Computed values

## amorphous GaZnO_x (Ga/Zn = 2/1), O atom (bonded to 2 Ga and 1 Zn; 2.43 Å from the defect) at an O vacancy holding two H (charge 0; as two H on metals; the missing O was bonded to 3 Ga; nearest metals Ga at 1.6 Å, Ga at 2.2 Å, Ga at 3.1 Å, Zn at 3.2 Å and Ga at 3.3 Å)
DFT-r2SCAN results
remark: not checked against measurements; a learned potential made the glass; with the core hole its sign may differ
initial-state O 1s binding-energy shift (relative to its element's mean in the defect-free film): -0.36 eV
initial-state O 1s binding-energy shift (relative to the same atom without the defect): -0.28 eV

## zircon-type hafnium(IV) silicate, P_Si-H_i, lowest-energy configuration for each charge state
DFT-HSE06 results
remark: not checked against measurements
transition level above the valence band top at a hydrostatic volume change of -1.5% (0/-2): 6.093 eV
transition level above the valence band top at a hydrostatic volume change of +1.5% (0/-2): 5.936 eV
transition level above the valence band top at -2% biaxial strain in the (001) plane (0/-2): 6.029 eV
transition level above the valence band top at +2% biaxial strain in the (001) plane (0/-2): 5.984 eV
transition level above the valence band top at -1% strain under uniaxial stress along [100] in the most favourable orientation (0/-2): 6.021 eV
transition level above the valence band top at +1% strain under uniaxial stress along [100] in the most favourable orientation (0/-2): 6.008 eV

## diamond cubic elemental silicon (#227), Au_i center, charge 0, spin 1/2, about Td symmetry, nucleus: Si with 4 Si at 2.34 to 2.44 Å and 1 Au at 2.49 Å, 2.49 Å from the atom with the most spin, mean of 4 alike
DFT-HSE06 results
remark: this charge is never the stable one; probably depends on the cell's size; the isotropic part lacks core polarization
principal ²⁹Si hyperfine value (smallest in size): -47.8 MHz
principal ²⁹Si hyperfine value (middle in size): -50.2 MHz
principal ²⁹Si hyperfine value (largest in size): -50.2 MHz

## amorphous Ta2O5 with 4.7 OH per nm², reaction [C6H5N]H* + Hf(NMe2)4 → [C6H5N]Hf(NMe2)3* + HNMe2 (Hf(NMe2)4 = tetrakis(dimethylamido)hafnium) at a full inhibitor layer of aniline (bound by aniline + OH* → C6H6N* + H2O; 3.9 per nm²), 1.27 nm² cell
r2SCAN+rVV10 results
remark: not checked against measurements; one patch of a glass that a learned potential made; the slab has a lower form
reaction energy (from the separated reactants to the separated products): 0.31 eV

## hydroxylated β-Ga2O3(010), with 5.8 terminal OH and 5.8 bridging OH per nm², reaction O-H* + SnI4 → O-SnI3* + HI (first ligand exchange), 1.37 nm² cell
ωB97M-V//r2SCAN+rVV10 results
remark: not checked against measurements
adsorption energy before reaction (negative if bound): -1.48 eV
reaction energy (from the separated reactants to the separated products): -0.20 eV
reaction energy (from the separated reactants to the separated products, at the best site found): -0.66 eV
reaction energy (from the separated reactants to the adsorbed products, before desorption): -0.67 eV
desorption energy of the gaseous product: 0.47 eV

## a free-standing (-111) film of 6 cation layers cut from monoclinic (P21/c) HfO2, bare, doped with 2 Lu for Hf and 1 O vacancy per 44 Å² cell, dopants in the middle layers
PBEsol on r2SCAN+rVV10 geometries results
remark: not checked against measurements
solution energy (taking up bixbyite Lu2O3 and giving off monoclinic HfO2): 0.701 eV per Lu
magnitude of the change on doping in the vacuum-level step: 0.09 eV

## amorphous In-Zn oxide (In:Zn = 1:1), In atom (neighbours O at 2.11, 2.14, 2.18, 2.23 and 2.32 Å; nearest metal Zn at 3.03 Å; 4.65 Å from the defect) at an O vacancy (charge +1; the missing O was bonded to 2 In and 1 Zn; nearest metals In at 1.9 Å, In at 2.0 Å, Zn at 2.1 Å, Zn at 3.4 Å and Zn at 3.4 Å)
HSE06 on r2SCAN geometries results
remark: a learned potential made the glass; it may ionize in a larger cell; this form is never the stable one in HSE06
net s spin on the atom (in its PAW sphere): 0.006 electrons
net p spin on the atom (in its PAW sphere): 0.003 electrons
net d spin on the atom (in its PAW sphere): 0.000 electrons

## tetragonal Bi2Pd, crystal structure from r2SCAN
PBEsol + Boltzmann transport with a constant mean free path results
remark: the same calculation in r2SCAN missed its lab check; without dispersion, so weakly bound layers or chains may lie too far apart; the lattice has imaginary phonons at 295 K in one or more functionals
apparent carrier density from the size of the mean Hall coefficient at 295 K: 2.61 ×10²² cm⁻³
Hall mobility at 295 K per nm of mean free path: 1.94 cm²/(V s)